Compound, System, Functional, Remark, Quadrupole coupling C_Q of ¹⁷O [MHz]
amorphous InGaZnO4, "O atom (bonded to 1 In, 1 Ga and 1 Zn; to 1 In, 1 Ga and 2 Zn without the defect; 2.72 Å from the defect) at an O vacancy (charge 0; the missing O was bonded to 1 In, 1 Ga and 1 Zn; nearest metals In at 1.4 Å, Ga at 1.6 Å, Zn at 2.3 Å, Zn at 2.8 Å and Zn at 3.0 Å)", LAK on r²SCAN geometries, such values missed their lab check; a learned potential made the glass, 1.91